{"formula": "NbN", "sg": "Fm-3m", "case": "relaxed [100] tensile loading at a fixed hydrostatic pressure of −2 GPa, stress and strain measured from equilibrium at that pressure", "xc": "PBEsol", "remark": "not checked against measurements; in r2SCAN the structure is unstable, or nearly so, even before it's strained; earlier instabilities weren't tested", "ideal strength in tension (first peak of the true stress vs. strain curve) [GPa]": 30.4, "engineering strain at the peak of the tensile stress–strain curve [%]": 12.5}
{"formula": "reconstructed clean β-Si3N4(0001) surface after adsorption of 4.7 HF molecules per nm²", "case": "1.50 nm² slab cell", "xc": "r²SCAN+rVV10", "remark": "a rebuilt layer, which a real surface needn't reach", "mean net atomic charge (Bader) of added H with 1 N neighbors [e]": 0.42, "mean H-N bond length for added H bonded to 1 N [Å]": 1.013}
{"formula": "Ni2Al3", "sg": "P-3m1", "case": "K migration by the vacancy mechanism, on Ni's site, paired with a vacancy of Ni", "xc": "RPBE on r²SCAN geometries", "remark": "not checked against measurements; an upper bound; activation energies built on it missed their lab check", "migration energy in the (001) plane [eV]": 3.00, "upper limit on the migration energy for diffusion in all three dimensions [eV]": 3.55, "E_saddle,max (solute hops) − E_min (solute–vacancy pair) [eV]": 2.42}
{"formula": "ordered In0.5Al0.5P", "sg": "P-4m2", "case": "Y at the Al position, atoms exchanged with reservoirs of the pure elements", "xc": "rev-vdW-DF2 with HSE06 band edges", "remark": "not checked against measurements", "ΔH_f (E_F = E_VBM + E_g/2) [eV]": -0.21, "thermodynamically stable charge state at E_F = E_VBM + E_g/2 [e]": 0.00}
{"formula": "gaseous SiCpH2⁻", "case": "singlet, anion of: (cyclopentadienyl)dihydridosilicon", "xc": "ωB97X-D3(BJ)", "zero-point energy [eV]": 2.651}
{"formula": "TaN", "sg": "P-62m", "case": "Sn_i migration", "xc": "optB86b-vdW on r²SCAN geometries", "remark": "not checked against measurements; may not be converged with the cell's size", "highest saddle-point energy along the Sn diffusion path relative to bulk Sn [eV]": 14.26}
{"formula": "adsorbed SiCl3 on Si/Ti-terminated Ti5Si3(0001)", "xc": "optB88-vdW//rev-vdW-DF2", "remark": "the same calculation in rev-vdW-DF2 missed its lab check; the program warned about an electronic state", "formation energy taking HCl(g), SiH4(g) and H2(g) as reference states [eV]": -5.15}
{"formula": "B-Nb2O5", "sg": "C2/c", "case": "Fe in an interstitial position", "xc": "DD-RSH-CAM", "remark": "a lower state may be missing; a further charge may be stable; the carriers may be the host's own; a charge may not be stable; this method missed its lab check", "most positive stable charge state [e]": 6}
{"formula": "wurtzite BeO", "sg": "P63mc", "case": "interstitial H, net spin 0 μB at charge +1 and 1 μB at charge 0, in a metastable form at charge 0", "xc": "DD-r²SCAN", "remark": "one charge is never the lowest (negative U); the carrier changes its orbital on the way; from an extrapolated curve; such barriers missed their lab check, and real ones can be far lower", "classical barrier to electron trapping by the defect in charge state +1, from configuration-coordinate curves [eV]": 0.01}
{"formula": "unmodified aluminum (111)", "case": "ordered monolayer of the carboxylic acid C13H10O2 (R-COOH → RCOO* + ½ H2, R = biphenyl-4-yl), 3.63 molecules per square nanometre, with 1 in the computational cell", "xc": "r²SCAN+rVV10 on rev-vdW-DF2 geometries", "remark": "this kind of calculation missed its lab check; such changes were mostly too negative; a thicker slab binds a little more weakly", "Φ_coated − Φ_uncoated [eV]": -1.43}
{"formula": "fluorinated rutile SnO2(110), with 9.3 F per nm²", "case": "reaction Sn* + 4 F* + 4 Zn(C2H5)2(g) → Sn vacancy + Sn(C2H5)4(g) + 4 ZnF(C2H5)(g) at a top Sn atom (originally bonded to 5 O and 1 F), 1.29 nm² cell", "xc": "RPBE//r²SCAN+rVV10", "remark": "r2SCAN+rVV10 missed its lab check on which materials etch; sensitive to the slab's thickness", "overall reaction energy per atom removed [eV]": 1.10}
{"formula": "amorphous In-Zn oxide (In:Zn = 2:1)", "case": "In atom (bonded to 6 O at 2.13 to 2.26 Å), defect-free, quenched sample 3", "xc": "r²SCAN with semicore states", "remark": "such values missed their lab check, which had only other elements; a learned potential made the glass; the sign means little, as η is near 1", "C_Q(¹¹⁵In) [MHz]": 107}
{"formula": "SnZn2O4", "sg": "P4122", "case": "Mo in an interstitial position", "xc": "r2SCAN", "Bader charge of the Mo atom in charge state +6 [e]": 2.84, "Bader charge of the Mo atom in charge state +5 [e]": 2.59}
{"formula": "the gas-phase ion-pair formation e⁻ + NbPhCl4 → NbCl4⁻ + Ph⁺ + e⁻", "xc": "PBE0-D3(BJ)//ωB97X-D3(BJ)", "remark": "not checked against measurements", "E_th (thermochemical, 0 K) [eV]": 7.77}
{"formula": "Ni interstitial in a-TiO2", "case": "ground-state site in each structural model, averaged over models", "xc": "HSE06 on r²SCAN geometries", "remark": "not checked against measurements; a learned potential made the glass", "(3+/2+) charge transition level above the VBM [eV]": 0.99}
{"formula": "Bi interstitial in a-TaB2", "case": "geometry-optimized from the largest cavities, site average", "xc": "RPBE on r²SCAN geometries", "remark": "not checked against measurements; a learned potential made the glass", "formation energy in the Bi-rich limit (bulk Bi reference) [eV]": 4.86}
{"formula": "elementary step SiHI2* → SiI2* + H* on the Si termination of Mo3Si(110) at 4.4 nm⁻² Cl precoverage", "case": "slab cell with a surface area of 1.35 nm²", "xc": "optB88-vdW//rev-vdW-DF2", "remark": "the same calculation in rev-vdW-DF2 missed its lab check on clean surfaces' barriers; the clean surface's value is doubtful", "transition-state energy relative to that on the clean surface, both referenced to the gas phase [eV]": -0.31}
{"formula": "second intermediate in the aqueous cleavage of the Si-Si bond of SiHF-Si on an edge of a ten-atom cage cut from silicon and capped with H, as on a (100) face (a cluster model of silicon) by OH⁻ with N(CH3)4⁺", "case": "3 further explicit waters, etchant at 1 mol/L, its parts already together, associative path; at this point: with the bond broken and a new group on the center", "xc": "ωB97M-V/SMD//B3LYP-D4", "IAO partial charge of the central Si [e]": 1.28, "IAO charge on the leaving Si [e]": -0.40, "WBI of the newly formed Si–O bond": 0.78}
{"formula": "bare m-HfO2(-111) surface", "case": "reaction Hf(acac)4* + 4 H* (on O) → Hf vacancy holding 4 H + Hf(acac)4(g) at a top Hf atom (originally bonded to 6 O), 1.31 nm² slab cell", "xc": "ωB97M-V//r²SCAN+rVV10", "remark": "not checked against measurements; a state may be metastable; crowded by its periodic images", "E_des of the etch product [eV]": 4.52}
{"formula": "amorphous In-Ga-Zn-O (In:Ga:Zn = 3:2:1)", "case": "In atom (bonded to 6 O; 3.08 Å from the defect) at an O vacancy (charge +2; the missing O was bonded to 1 Ga and 3 Zn; nearest metals Zn at 2.4 Å, Zn at 2.5 Å, Zn at 2.6 Å, Ga at 2.7 Å and In at 3.1 Å)", "xc": "LAK on r²SCAN geometries", "remark": "such values missed their lab check, which had only other elements; a learned potential made the glass", "C_Q(¹¹⁵In) [MHz]": 289}
{"formula": "OsSi", "sg": "Pm-3m", "case": "free-standing (110) slab, 1.87 nm thick,, 9-layer slab", "xc": "r2SCAN", "remark": "this method missed its lab check on elements' work functions", "WF [eV]": 5.08}
{"formula": "IrSi", "sg": "Pnma", "case": "isotypic with MnP, axes chosen so that b < a < c", "xc": "r2SCAN", "Bader net atomic charge on Si with 6 Ir and 2 Si nearest neighbours [e]": 1.31, "Bader net atomic charge on Ir with 6 Si and 2 Ir nearest neighbours [e]": -1.31}
{"formula": "a single Sb adatom at a B step (with a triangular microfacet) of Ti(0001)", "xc": "transition-state theory on RPBE with PBEsol's prefactor", "remark": "the same calculation in r2SCAN+rVV10 missed its lab check on barriers; only a scale, as the barrier is under 3 kT", "terrace hopping rate per path at 25 °C [s⁻¹]": 2.7e+11, "terrace hopping rate per path at 100 °C [s⁻¹]": 4e+11, "terrace hopping rate per path at 250 °C [s⁻¹]": 6.2e+11, "terrace hopping rate per path at 400 °C [s⁻¹]": 8e+11}
{"formula": "hexagonal GeO2", "case": "Ge vacancy defect, net spin moment: 0 μB for charge 0, 1 μB for charge -1, metastable defect configuration for charge 0", "xc": "HSE06", "remark": "it has rearranged away from the named sites; one charge is never the lowest (negative U)", "total mass-weighted distortion ΔQ (0/-1) [amu^½ Å]": 18.38, "largest shift in atomic position between the relaxed 0 and -1 charge states [Å]": 1.70}
{"formula": "amorphous In-Zn oxide (In:Zn = 1:5)", "case": "O atom (bonded to 2 In and 2 Zn; 3.18 Å from the defect) at an O vacancy (charge +2; the missing O was bonded to 1 In and 3 Zn; nearest metals Zn at 2.4 Å, Zn at 2.5 Å, Zn at 2.7 Å, Zn at 3.1 Å and In at 3.1 Å)", "xc": "r2SCAN", "remark": "not checked against measurements; a learned potential made the glass; includes a lasting rearrangement of the glass; without the cell's charged background, about 0.2 eV higher per unit of positive charge; with the core hole its sign may differ", "initial-state O 1s core-level binding energy shift relative to the O average in the defect-free film [eV]": 0.48, "O 1s binding energy shift in the initial-state approximation, relative to the same atom without the defect [eV]": 0.26}
{"formula": "amorphous In-Ga-Zn-O (In:Ga:Zn = 2:3:1)", "case": "Ga atom (bonded to 4 O at 1.81 to 1.89 Å) (the highest in coupling of 3 such), undefected host, quenched structure no. 4", "xc": "r²SCAN with semicore states", "remark": "such values missed their lab check; a learned potential made the glass", "⁷¹Ga QCC (C_Q) [MHz]": -14.3}
{"formula": "bare GaAs(110)", "case": "N atom (in N2, which has no bond to the surface; bonded to N; one of 2 alike) of reacted N2O (split into N2 (with no bond to the surface) and O (on Ga)), coverage 0.74 per nm²", "xc": "r²SCAN ΔSCF on r²SCAN+rVV10 geometries", "remark": "not checked against measurements; other products may be lower", "nitrogen 1s binding energy shift excluding final-state relaxation (measured from N bonded to one neighbouring N in N2O vapour) [eV]": 0.77}
{"formula": "monoclinic Ga2O3", "case": "C in an interstitial position, charge +1, spin 1/2, about C1 symmetry, nucleus: C with 2 O at 1.34 to 1.40 Å and 1 Ga at 1.89 Å, part of the defect and with the most spin", "xc": "HSE06", "remark": "this charge is never the stable one", "¹³C hyperfine A-tensor eigenvalue closest to zero [MHz]": 37.6, "¹³C hyperfine tensor eigenvalue with the second-largest absolute value [MHz]": 39.3, "¹³C hyperfine tensor eigenvalue with the largest absolute value [MHz]": 260, "part of the ¹³C hyperfine constant a_iso due to core-electron spin polarization [MHz]": -84.8}
{"formula": "(2×1)-reconstructed Si(100) surface with each dimer atom capped by a single Cl", "case": "etch step (*Si)SiCl3 + H2O(g) → *SiH + SiCl3(OH)(g) (H2O breaking the last Si-Si back bond; once the site has reacted with 2 Cl2), A_cell = 1.18 nm²", "xc": "HSE06-D3(BJ)//r²SCAN+rVV10 with a CCSD(T) cluster correction", "remark": "not checked against measurements; includes the strain of a crowded layer", "E_ads = E(surface + reactant) − E(surface) − E(reactant) [eV]": -0.09}
{"formula": "(-111)-oriented monoclinic HfO2 after surface hydroxylation (2.3 × 10¹⁴ terminal and 2.3 × 10¹⁴ bridging OH groups/cm²)", "case": "C atom (bonded to 3 H and C; one of 8 alike) of intact adsorbed Ti(OiPr)4, θ = 0.57 nm⁻²", "xc": "r²SCAN on r²SCAN+rVV10 geometries", "ground-state Bader charge of C [e]": -0.03, "Bader charge on C in the core-hole state, including the charge of the hole [e]": -1.10, "adsorbate's uptake of Bader electrons in response to core ionisation (overstates the charge transfer)": 0.12, "CLS_max − CLS_min for C 1s over like atoms (initial state) [eV]": 0.52}
{"formula": "(101) surface of α-cristobalite SiO2 with 4.9 Q³ silanols/nm²", "case": "band of the O-H stretch of hydrogen-bonded OH bonded to Si (one mode per cell) at the reacting site after the step Hf-O-H* + Ti(OMe)4 → Hf-O-Ti(OMe)3* + MeOH (earlier: HfCl4 binds at O-H and loses Cl as HCl, then H2O replaces the grafted group's Cl with OH, releasing HCl (three times)), 1.6 nm² per periodic cell", "xc": "r²SCAN+rVV10", "remark": "not checked against measurements; the product may have lower forms", "infrared band strength per cell for out-of-plane polarisation [km/mol]": 370}
{"formula": "BaF2(111) facet", "case": "reaction Ba* + 2 F* + Si(CH3)3(OCH3)(g) → Ba vacancy + BaF(OCH3)(g) + SiF(CH3)3(g) at a top Ba atom (originally bonded to 7 F), 1.48 nm² slab cell", "xc": "r²SCAN+rVV10", "remark": "this method missed its lab check on which materials etch", "overall reaction energy per atom removed [eV]": 6.20}